Calculated properties

Task: estimate the SevenNet-l3i5 (machine-learned potential) result for Ti2N2O (Cmc21) (remark: without LO-TO splitting).
Answer: maximum zone-center phonon frequency (no LO-TO splitting) 782 1/cm

Q: What does PET-OMat-S (machine-learned potential) give for Rh$_{2}$AsBi (P2$_{1}$/c) (remark: without LO-TO splitting)?
A: The maximum zone-center phonon frequency (no LO-TO splitting) is 250 1/cm.

Task: estimate the MACE-MPA-0 (machine-learned potential) result for Cs$_{2}$NiH$_{4}$ (I4/mmm) (remark: without LO-TO splitting).
Answer: maximum zone-center phonon frequency (no LO-TO splitting) 1908 1/cm

Task: estimate the PBEsol result for Ba$_{3}$NF$_{3}$ (P2$_{1}$/m) (remark: without LO-TO splitting).
Answer: maximum zone-center phonon frequency (no LO-TO splitting) 374 1/cm

Task: estimate the PBEsol result for Mo$_{5}$Ag (C2/m) (remark: without LO-TO splitting).
Answer: maximum zone-center phonon frequency (no LO-TO splitting) 270 1/cm

Q: What does PBEsol give for ScTi$_{2}$Co$_{3}$ (P4/mmm) (remark: without LO-TO splitting)?
A: The maximum zone-center phonon frequency (no LO-TO splitting) is 299 1/cm.

Q: What does r2SCAN give for CaIn$_{3}$Bi$_{2}$ (C2/c) (remark: without LO-TO splitting)?
A: The maximum zone-center phonon frequency (no LO-TO splitting) is 169 1/cm.

Task: estimate the LDA result for SnCdSCl2 (Cmcm, #63) (remark: without LO-TO splitting).
Answer: maximum zone-center phonon frequency (no LO-TO splitting) 343 1/cm

Task: estimate the PET-MAD-S 1.6 (machine-learned potential) result for Tl2Pb2Se3 (C2/m) (remark: without LO-TO splitting).
Answer: maximum zone-center phonon frequency (no LO-TO splitting) 151 1/cm

Q: What does PET-OMat-S (machine-learned potential) give for NbFe$_{2}$In (Fm$\bar{3}$m) (remark: without LO-TO splitting)?
A: The maximum zone-center phonon frequency (no LO-TO splitting) is 233 1/cm.

Task: estimate the PBEsol result for Ag5Cu2 (C2/m) (remark: without LO-TO splitting).
Answer: maximum zone-center phonon frequency (no LO-TO splitting) 218 1/cm

Q: What does PET-MAD-S 1.6 (machine-learned potential) give for CsNa2H2F (Immm) (remark: doubtful: it relaxed to a cell whose proportions differ from the given one's by over 8%; without LO-TO splitting)?
A: The maximum zone-center phonon frequency (no LO-TO splitting) is 895 1/cm.